Computed values

Crystal & Symmetry & System & Functional & Remark & Mean electron effective mass [electron masses] \\
\hline
As2S2Se & R3m & - & PBEsol+D3 & - & 0.18 \\
monoclinic C$_{32}$H$_{22}$O$_{2}$ & P2$_{1}$/c, no. 14 & - & r2SCAN+rVV10 & doubtful & 1.89 \\
BaGa2Se4 & Cccm & +0.75% biaxial strain in the (010) plane & DFT (r2SCAN) & - & 0.39 \\
rhombohedral Cd1 La1 P1 S1 & R$\bar{3}$m, no. 166 & +3.6% shear deformation between [0001] and [1$\bar{1}$00] & DFT (r2SCAN) & - & 0.22 \\
monoclinic K1 Na1 Nb2 O6 & Cm, no. 8 & - & WC & - & 0.46 \\
triclinic C$_{30}$H$_{36}$Br$_{2}$N$_{2}$O$_{4}$ & P$\bar{1}$, no. 2 & - & r2SCAN+D3(BJ) & doubtful: the cell isn't fully relaxed & 5.90 \\
orthorhombic Ga2 Mg1 N4 Sn1 & Pmm2, no. 25 & - & r2SCAN+SOC & - & 0.14 \\
monoclinic H2 K1 O3 P1 Se1 & Cm, no. 8 & +3.6% shear deformation between [100] and [010] & DFT (PBEsol) & - & 0.43 \\
monoclinic Lu1 Mg3 N3 O3 Y2 & C2/m, no. 12 & constrained to the Mg$_{3}$LuSc$_{2}$N$_{3}$O$_{3}$ lattice & hybrid DFT (HSE06) & - & 0.25 \\
tetragonal Mg2 Pb2 Se5 Sn1 & I4mm, no. 107 & - & DFT (PBEsol) & - & 0.11 \\
monoclinic Ni2 Pd1 Pt1 Si4 Zr4 & Pm, no. 6 & - & TPSS & - & 0.83 \\
monoclinic Al2 Ga2 S5 Se1 & C2, no. 5 & +1.5% biaxial strain parallel to (001), zero out-of-plane strain & DFT (r2SCAN) & doubtful & 0.46 \\
tetragonal Be1 Ge1 Na2 O4 & I$\bar{4}$, no. 82 & - & hybrid DFT (HSE06) & - & 0.43 \\
C2H12Ga2N2 & P21/c & +1.5% shear strain between [001] and [010] & rVV10 & - & 1.00 \\
rhombohedral B4 C1 Cl6 O1 & R3m, no. 160 & at a pressure of 1 GPa & DFT (LDA) & - & 3.06 \\
monoclinic C$_{8}$H$_{32}$B$_{6}$CrO$_{2}$ & P2$_{1}$/c, no. 14 & at a pressure of 1.5 GPa & optB88-vdW & not the ground state; doubtful: the cells may be in different spin or electronic states, so their differences needn't come from the stated change & 6.67 \\
CsCl-type SrSe & - & - & DFT (LDA) & - & 0.37 \\
rhombohedral Hg1 In4 P4 Se1 & R3m, no. 160 & - & DFT (PBEsol) & doubtful: the gap is so narrow that the bands may be inverted & 0.03 \\
rhombohedral Al3 O7 V1 & R3m, no. 160 & constrained to the Ga$_{3}$VO$_{7}$ lattice & hybrid DFT (HSE06) & doubtful & 5.03 \\
trigonal Cl6 Mg2 Pb1 & P$\bar{3}$1m, no. 162 & +1.5% (0001) biaxial strain & DFT (r2SCAN) & doubtful & 0.89 \\
monoclinic Al3 As2 In2 Sb3 & Cm, no. 8 & - & DFT (PBEsol) & - & 0.05 \\
orthorhombic C2 Cl2 F1 N1 S1 & P2$_{1}$2$_{1}$2$_{1}$, no. 19 & +3.6% biaxial strain parallel to (001), zero out-of-plane strain & r2SCAN+D3(BJ) & - & 2.80 \\
PbCd3SeTe3 & Pmm2 & -0.5% biaxial strain in the (001) plane & DFT (PBEsol) & - & 0.25 \\
tetragonal Br6 K2 Pb1 & I4/m, no. 87 & - & HSEsol & - & 0.48 \\
scheelite-type YVO$_{4}$ & - & uniaxial [001] strain of -3% & hybrid DFT (HSE06) & doubtful & 3.04 \\
orthorhombic Ca1 O9 Pb2 Zr3 & Cmmm, no. 65 & at a pressure of 4.5 GPa & DFT (r2SCAN) & - & 0.60 \\
orthorhombic Hf1 O3 Pb1 & Ima2, no. 46 & +3% shear deformation between [001] and [010] & hybrid DFT (HSE06) & - & 0.41 \\
HgB2GeO6 & R-3 & -1.5% biaxial strain in the (11-20) plane & DFT (PBEsol) & - & 0.47 \\
triclinic C$_{8}$H$_{6}$N$_{2}$O$_{2}$Se$_{4}$ & P$\bar{1}$, no. 2 & - & HSE06+D3(BJ) & doubtful & 0.74 \\
triclinic Cl7 I1 Mo2 O2 & P1, no. 1 & at a pressure of 0.5 GPa & GLLB-SC & - & 1.65 \\
monoclinic Cu1 Mo1 P2 Se6 & C2, no. 5 & - & MVS & - & 1.19 \\
β-Ga$_{2}$Se$_{3}$ & - & +3.6% shear deformation between [100] and [010] & DFT (r2SCAN) & - & 0.18 \\